Simulation summary

h-boron nitride [P63/mmc, No. 194], (O_N + C_B) complex, at the measured lattice, charge 0, Cs symmetry, atom: the defect's C, with 2 N as neighbours by HSE06 hybrid DFT → highest single-atom vibrational wavenumber with all other atoms frozen 926 1/cm
Si–O bond cleavage in SiF3-OSiH3 (a cluster model of SiO2) by F⁻ in aqueous solution, 1 M etchant, 4 more waters treated explicitly, associative channel by r2SCAN-D4/SMD//B3LYP-D4 (remark: this method missed its lab check; in ωB97M-V/SMD it lies below a neighboring minimum, so is no barrier from that side) → TS3 Gibbs energy vs. free reactants (2 H transfers, 25 °C) -15.7 kJ/mol, ΔG‡ of TS4 (H transfer) measured from the separated reactants at 25 °C -16.4 kJ/mol
a 6-atom Re cluster on a free monolayer of MoS2, with one top S in 16 missing, lowest form found, unreacted with the surface by HSE06+D3(BJ)//r2SCAN+rVV10 (remark: the same calculation in r2SCAN+rVV10 missed its lab check) → binding energy per atom relative to free atoms (positive = bound) 5.00 eV
In-Ga-Zn oxide (amorphous, 1:1:2 metal atomic ratio), Ga atom (neighbours O at 1.82, 1.85, 1.85 and 1.87 Å; nearest metal Ga at 3.06 Å), quenched, defect-free, sample ID 7 by HSE06 ΔSCF on r2SCAN geometries (remark: not checked against measurements; a learned potential made the glass) → XPS chemical shift ΔEb of the Ga 2p level relative to its mean in the defect-free film -0.01 eV
NH3-assisted hydrolysis of the Si–H bond in SiF3-H in aqueous solution, 1 M etchant, 3 more waters treated explicitly, associative channel by LC-ωPBE-D3(BJ)/SMD//B3LYP-D4 (remark: this method missed its lab check) → ΔG‡ at 25 °C (maximum rise in G from the reactants or any prior minimum) 87.2 kJ/mol, per-bond log10 TST rate (rate in s⁻¹) for 1 M etchant at T = 25 °C -2.5
wurtzite gallium nitride, (P_N + Fe_Ga) complex, charge 0, spin 5/2, about C3v symmetry, nucleus: P with 3 Ga at 2.22 Å and 1 Fe at 2.25 Å, part of the defect, 2.25 Å from the atom with the most spin by r2SCAN on HSE06 geometries → Voronoi spin population of the atom 0.201 electrons
reaction Cu(Me-amd)* → Cu* + Me-amd* on Al-terminated θ-CuAl2(001) precovered with 15.7 Al per nm², 1.46 nm² cell, Me-amd: N,N'-dimethylacetamidinate by rev-vdW-DF2 (remark: this method missed its lab check on clean surfaces' barriers; the surface itself rearranges; an adsorbed state may be short-lived) → energy barrier for the surface reaction from the adsorbed initial state 0.42 eV
the reaction HCOOH* → COOH* + H* on Rh(211) precovered with 1.7 (EtCp) per nm², 1.78 nm² cell by harmonic transition-state theory on r2SCAN+rVV10//rev-vdW-DF2 (remark: the same calculation in rev-vdW-DF2 missed its lab check on clean surfaces' barriers; any barrier to entering the layer is left out; the slab's lower magnetic state isn't used) → decadic logarithm of the reactive sticking coefficient at 300 °C in the absence of blocking by the layer 0.0
monoclinic hafnium oxide [P21/c, No. 14], (Sc_Hf + Mg_Hf) complex, charge 0, spin 1/2, about C1 symmetry, nucleus: O with 2 Hf at 2.01 to 2.09 Å and 1 Sc at 2.10 Å, 2.56 Å from the atom with the most spin by PBEsol on HSE06 geometries → ¹⁷O A_iso -9.88 MHz, A_dip(¹⁷O) (A∥ = A_iso + 2A_dip) -13.4 MHz, nuclear quadrupole coupling constant of ¹⁷O 0.96 MHz, Voronoi spin population of the atom 0.085 electrons
aqueous cleavage of the Si-C bond of Si(OH)3-CF3 (a cluster model of a low-k film, as made or after a plasma) by F⁻, 1 M etchant, 3 more waters treated explicitly, associative channel by ωB97M-V/SMD//B3LYP-D4 (remark: this method missed its lab check) → in vacuo electronic energy contribution to the free energy of activation at 25 °C 50.0 kJ/mol, implicit-solvent correction to the activation free energy at 25 °C 22.8 kJ/mol, zero-point correction to the Gibbs free energy barrier at 25 °C -5.8 kJ/mol, thermal enthalpy part of the Gibbs energy barrier at 25 °C -0.7 kJ/mol, entropic contribution (−TΔS‡) to the Gibbs free energy of activation at 25 °C 1.4 kJ/mol
Si–N bond cleavage by aqueous OH⁻ in the silicon nitride cluster model Si(OH)3-NHSiH3, 1 M etchant, 6 more waters treated explicitly, associative channel by LC-ωPBE-D3(BJ)/SMD//B3LYP-D4 (remark: this method missed its lab check; in ωB97M-V/SMD it lies below a neighboring minimum, so is no barrier from that side) → Gibbs free energy of TS3 (Si-N bond cleavage) relative to the separated reactants at 25 °C 14.8 kJ/mol
an O vacancy near the interface of SiO2 on Si0.75Ge0.25(110) strained to Si, 0.1 Å into the Si0.75Ge0.25 from interface 1, total charge 0, reaction: Si-Si + H2O → Si-OH + H-Si by r2SCAN+rVV10 (remark: one path at one site in one model; an end point may not be fully relaxed; not checked against measurements) → relative energy of the initial state (zero: separated neutral site and H2O gas molecule) -0.33 eV, relative energy of the transition state (zero: separated neutral site and H2O gas molecule) 1.21 eV, final-state energy relative to the isolated neutral site and gas-phase H2O -0.81 eV
cubic gallium arsenide, Cr_Ga center, charge 0, spin 3/2, about C3v symmetry, nucleus: Cr with 4 As at 2.46 to 2.47 Å, part of the defect and with the most spin by PBEsol on HSE06 geometries (remark: transition-metal guests' couplings missed their lab check; the orbital term is left out, and may be large) → Fermi contact hyperfine coupling of ⁵³Cr 12.2 MHz, ⁵³Cr dipolar hyperfine coupling A_dip (A∥ = A_iso + 2A_dip) -3.49 MHz
dissociation of adsorbed SiH3N(CH3)2 into adsorbed N(CH3)2 and SiH3 on the Si-terminated (112) surface of tetragonal MoSi2 carrying 6.5 Br atoms per nm², cell cross-section 1.24 nm^2 by RPBE//rev-vdW-DF2 (remark: the layer has a lower arrangement that the search missed; the barrier may be too high, as the path starts above the reactants' lowest state; the surface itself rearranges) → apparent activation barrier, referenced to the gas-phase reactant 3.65 eV, ETS(covered) − ETS(clean), both relative to the gas phase 3.46 eV
wurtzite AlN [P63mc], C on N's site next to Ge on Al's site, charge +1, spin 1/2, about Cs symmetry, nucleus: Ge with 3 N at 1.88 to 1.89 Å and 1 C at 1.89 Å, part of the defect, 1.89 Å from the atom with the most spin by PBEsol on HSE06 geometries → e²qQ/h of ⁷³Ge 38.9 MHz, Voronoi spin population of the atom 0.001 electrons
oxidation of the In–P bond in the InP cluster model In(OH)2(H2O)-PH2 by H2O2 in aqueous solution, 1 further explicit water, etchant at 1 mol/L, multistep oxidation by LC-ωPBE-D3(BJ)/SMD//B3LYP-D4 (remark: this method missed its lab check; in ωB97M-V/SMD it lies below a neighboring minimum, so is no barrier from that side; includes the metal's uptake of water; the metal may hold too few waters) → TS3 Gibbs energy vs. free reactants (2 H transfers, 25 °C) -306.6 kJ/mol